1. Cs$_{2}$TlSb (010) surface [#11], 4.7 Å thick film: PET-MAD-S 1.6 (machine-learned potential) E$_{surf}$ 0.2 J/m^2
2. Mo3CoNi2Si3 [Imm2], (100) surface, 3.7 Å film: HSE06 (remark: doubtful: it includes the strain energy of another functional's geometry) E$_{surf}$ 1.8 J/m^2
3. Sc$_{2}$RuNi (110) surface [#123], 6.7 Å thick film: r2SCAN E$_{surf}$ 2.0 J/m^2
4. MgZr$_{2}$Pt (110) surface [#99], 9.4 Å thick film: r2SCAN E$_{surf}$ 1.5 J/m^2
5. Fe$_{7}$GaAl$_{4}$ (10$\bar{1}$0) surface [#164], 7.0 Å thick film: r2SCAN (remark: doubtful: it includes the strain energy of another functional's geometry) E$_{surf}$ 2.1 J/m^2
6. Ag$_{2}$SbTe$_{2}$Se (010) surface [#36], 10.8 Å thick film: PBEsol E$_{surf}$ 0.1 J/m^2
7. Mg4YAg [Pmma], (001) surface, 22.9 Å film: HSE06 (remark: doubtful: it includes the strain energy of another functional's geometry) E$_{surf}$ 1.0 J/m^2
8. NbW2Mo8 [C2/m], (100) surface, 16.8 Å film: SOGGA (remark: doubtful: it includes the strain energy of another functional's geometry) E$_{surf}$ 4.0 J/m^2
9. TaAl (100) surface [#141], 9.8 Å thick film: r2SCAN E$_{surf}$ 2.3 J/m^2
10. Ta$_{2}$SnO$_{6}$ (010) surface [#12], 3.8 Å thick film: mBEEF (remark: doubtful: it includes the strain energy of another functional's geometry) E$_{surf}$ 0.5 J/m^2
11. Al$_{3}$AsSb$_{2}$ (100) surface [#119], 8.5 Å thick film: HSE06 E$_{surf}$ 0.6 J/m^2
12. monazite-type SrSeO$_{4}$ (001) surface, 3.5 Å thick film: HSE06 E$_{surf}$ 0.3 J/m^2
13. MnP-type NiSi (001) surface, 13.8 Å thick film: HSE06 (remark: doubtful: it includes the strain energy of another functional's geometry) E$_{surf}$ 2.1 J/m^2
14. NbCuAl (110) surface [#107], 4.1 Å thick film: PET-OMat-S (machine-learned potential) E$_{surf}$ 1.7 J/m^2
15. LaRhGa$_{3}$ (100) surface [#107], 6.4 Å thick film: HISS (remark: doubtful: it includes the strain energy of another functional's geometry) E$_{surf}$ 1.3 J/m^2
16. Ti2VCN2 [I4/mmm], (110) surface, 8.3 Å film: r2SCAN E$_{surf}$ 1.5 J/m^2
17. BaPt2Zn4 [P42/mnm], (100) surface, 3.9 Å film: r2SCAN E$_{surf}$ 1.2 J/m^2
18. AgAuPdSn (110) surface [#216], 4.6 Å thick film: HSE06 (remark: doubtful: it includes the strain energy of another functional's geometry) E$_{surf}$ 0.7 J/m^2
19. Pt$_{2}$Pd$_{8}$Sn (001) surface [#12], 5.9 Å thick film: r2SCAN E$_{surf}$ 2.0 J/m^2
20. B1 AgF (001) surface, 4.9 Å thick film: PET-MAD-S 1.6 (machine-learned potential) E$_{surf}$ 0.4 J/m^2
21. Co2Pt2Cu3 [C2/m], (100) surface, 10.2 Å film: EAM (force field) E$_{surf}$ 3.0 J/m^2
22. Ni$_{5}$Ge (100) surface [#12], 11.0 Å thick film: PBEsol E$_{surf}$ 2.5 J/m^2
23. Cu1 Ge2 Pd1 Sr1 [I-4m2], (100) surface plane, 4.3 Å film: PET-OMAD-S (machine-learned potential) E$_{surf}$ 0.9 J/m^2
24. YLuO$_{3}$ (11$\bar{2}$0) surface [#161], 11.4 Å thick film: SevenNet-0+D3(BJ) (machine-learned potential) E$_{surf}$ 1.6 J/m^2
25. Rb$_{2}$MnHgCl$_{6}$ (100) surface [#225], 14.4 Å thick film: PBEsol (remark: not the ground state) E$_{surf}$ 0.2 J/m^2
26. CuGe2As3 [Cc], (010) surface, 5.9 Å film: PBEsol+D3(BJ) (remark: doubtful: it includes the strain energy of another functional's geometry) E$_{surf}$ 1.1 J/m^2
27. MoCoSi [F-43m], (110) surface, 9.7 Å film: PET-OMat-S (machine-learned potential) E$_{surf}$ 1.9 J/m^2
28. MgVO$_{3}$ (010) surface [#63], 15.2 Å thick film: PBEsol E$_{surf}$ 0.8 J/m^2
29. Y$_{2}$ScAu (010) surface [#44], 7.6 Å thick film: MS-B86bl (remark: doubtful: it includes the strain energy of another functional's geometry) E$_{surf}$ 1.0 J/m^2
30. Sr$_{2}$CaAg$_{3}$ (10$\bar{1}$0) surface [#164], 9.3 Å thick film: HSE06 (remark: doubtful: it includes the strain energy of another functional's geometry) E$_{surf}$ 0.6 J/m^2
31. ScZrSnC (11$\bar{2}$0) surface [#187], 5.0 Å thick film: PET-OMAD-S (machine-learned potential) E$_{surf}$ 1.8 J/m^2
32. Ag$_{2}$NiGaF$_{8}$ (010) surface [#65], 11.1 Å thick film: SevenNet-0 (machine-learned potential) E$_{surf}$ 0.1 J/m^2